DFT results

| Compound | Space group | Case | Functional | Result |
|---|---|---|---|---|
| Sc₆Sn₂O | Fm3̄m, #225 | (111) face, t_film = 5.1 Å | r²SCAN | mean distance to the nearest neighbour 2.439 Å; distance between the film's outermost nuclei 2.717 Å; shortest distance between two atoms 2.231 Å |
| SrAuP | I4₁md, #109 | (100) face, t_film = 6.4 Å | r²SCAN | mean distance to the nearest neighbour 2.625 Å; distance between the film's outermost nuclei 4.815 Å; shortest distance between two atoms 2.345 Å |
| CaPtPdGa₂ | P4/nmm, #129 | (100) face, t_film = 8.2 Å | r²SCAN | mean distance to the nearest neighbour 2.604 Å; distance between the film's outermost nuclei 6.531 Å; shortest distance between two atoms 2.470 Å |
| SrRuGa | P4/nmm, #129 | (101) face, t_film = 11.3 Å | r²SCAN | mean distance to the nearest neighbour 2.644 Å; distance between the film's outermost nuclei 10.43 Å; shortest distance between two atoms 2.428 Å |
| SrLaAgSTe₂ | Cmcm, #63 | (010) face, t_film = 7.2 Å | HSE06 | mean distance to the nearest neighbour 2.765 Å; distance between the film's outermost nuclei 4.937 Å; shortest distance between two atoms 2.700 Å |
| HfSn2Se6 | P-31m | sheet, 3 layers | HSE06+D3 | mean distance to the nearest neighbour 2.691 Å; height between the outermost atoms 15.94 Å; mean spacing of the layers 6.405 Å |
| Cs₂In₂As₂O | C2/m, #12 | (010) face, t_film = 8.7 Å | HSE06 | mean distance to the nearest neighbour 2.505 Å; distance between the film's outermost nuclei 6.823 Å; shortest distance between two atoms 2.017 Å |
| AgIn₅ | - | (010) thin film, roughly 13 Å in thickness, outermost In sites occupied by Pb | PBEsol | mean distance to the nearest neighbour 3.161 Å; height between the outermost atoms 11.42 Å; distance from a replaced site to the nearest atom of the rest of the film 3.200 Å |